Calculated properties

Dy$_3$NiGaSe$_7$ (space group P6$_3$, #173), at 300 K
functional: r2SCAN
lattice thermal conductivity along the a axis: 0.82 W/(m·K)
lattice thermal conductivity along the b axis: 0.82 W/(m·K)
lattice thermal conductivity along the c axis: 1.4 W/(m·K)

TaNSe (space group R-3m), at 600 K
functional: r2SCAN+rVV10
lattice thermal conductivity: 11 W/(m·K)
κ$_{lat}$ without phonon-isotope scattering: 11 W/(m·K)
κ$_L$ at 100 nm grain size: 7.2 W/(m·K)
thermal diffusivity due to phonons: 4.5 mm²/s
isochoric heat capacity per unit volume: 2.37 MJ/(m³ K)
specific-heat-weighted anharmonic phonon linewidth in percent of frequency: 1.5

CrPTeS3 (space group C2/m), at 600 K
functional: r2SCAN+rVV10
lattice thermal conductivity along the a axis: 3.8 W/(m·K)
lattice thermal conductivity along the b axis: 2.7 W/(m·K)
lattice thermal conductivity along the c axis: 0.63 W/(m·K)

Mg$_5$VO$_6$ (space group C2/m, #12), at 600 K
functional: r2SCAN+U
lattice thermal conductivity along the a axis: 14 W/(m·K)
lattice thermal conductivity along the b axis: 13 W/(m·K)
lattice thermal conductivity along the c axis: 14 W/(m·K)

Cu$_3$VSeS$_3$ (space group R3m, #160), at 300 K
functional: r2SCAN
lattice thermal conductivity along the a axis: 8.7 W/(m·K)
lattice thermal conductivity along the b axis: 8.7 W/(m·K)
lattice thermal conductivity along the c axis: 9.7 W/(m·K)

MgZn$_2$WO$_6$ (space group R3, #146), at 300 K
functional: r2SCAN
lattice thermal conductivity along the a axis: 2.7 W/(m·K)
lattice thermal conductivity along the b axis: 2.7 W/(m·K)
lattice thermal conductivity along the c axis: 2.6 W/(m·K)

TbBi$_2$O$_4$Br (space group P4/mmm, #123), at 600 K
functional: r2SCAN
lattice thermal conductivity along the a axis: 4.5 W/(m·K)
lattice thermal conductivity along the b axis: 4.5 W/(m·K)
lattice thermal conductivity along the c axis: 0.82 W/(m·K)

ScRhTe (space group F-43m, #216), at 600 K
functional: r2SCAN
lattice thermal conductivity: 6.2 W/(m·K)
κ$_{lat}$ without phonon-isotope scattering: 6.3 W/(m·K)
κ$_L$ at 100 nm grain size: 4.3 W/(m·K)
thermal diffusivity due to phonons: 3.1 mm²/s
isochoric heat capacity per unit volume: 1.98 MJ/(m³ K)
specific-heat-weighted anharmonic phonon linewidth in percent of frequency: 1.2

Sr$_2$AlO$_3$F (space group P4/nmm, #129), at 300 K
functional: r2SCAN
lattice thermal conductivity along the a axis: 8.6 W/(m·K)
lattice thermal conductivity along the b axis: 8.6 W/(m·K)
lattice thermal conductivity along the c axis: 2.9 W/(m·K)

Mg$_{14}$CoVO$_{16}$ (space group Pmmm, #47), at 600 K
functional: r2SCAN+U
lattice thermal conductivity: 15 W/(m·K)
κ$_{lat}$ without phonon-isotope scattering: 16 W/(m·K)
κ$_L$ at 100 nm grain size: 8.8 W/(m·K)
thermal diffusivity due to phonons: 3.7 mm²/s
isochoric heat capacity per unit volume: 4.09 MJ/(m³ K)
specific-heat-weighted anharmonic phonon linewidth in percent of frequency: 2.0

Ge$_2$TeS$_2$ (space group Cc, #9), at 600 K
functional: r2SCAN+rVV10
lattice thermal conductivity along the a axis: 0.42 W/(m·K)
lattice thermal conductivity along the b axis: 0.49 W/(m·K)
lattice thermal conductivity along the c axis: 0.38 W/(m·K)

orthorhombic dicalcium silicide (space group Pnma, #62), at 300 K
functional: r2SCAN
lattice thermal conductivity: 2.4 W/(m·K)
κ$_{lat}$ without phonon-isotope scattering: 2.5 W/(m·K)
κ$_L$ at 100 nm grain size: 2.0 W/(m·K)
thermal diffusivity due to phonons: 1.7 mm²/s
isochoric heat capacity per unit volume: 1.41 MJ/(m³ K)
specific-heat-weighted anharmonic phonon linewidth in percent of frequency: 2.2